Calculated properties

1. Na3CuMgMo3O12 [Ia-3], (110) surface: r2SCAN meta-GGA specific surface energy 0.56 J m-2